half-Heusler ErPtSb (species: H2, one step: H2) was studied in r²SCAN+rVV10, where its negative of the reaction energy for H₂ uptake equals 0.00 eV per molecule and its gravimetric H₂ uptake in the first step equals 0.00 %.
Within r2SCAN meta-GGA, CuHgO₂ in I4₁/a, #88 (species: H2) is found to have a negative of the reaction energy for H₂ uptake of 2.33 eV per molecule and a gravimetric H₂ uptake in the first step of 0.68 %.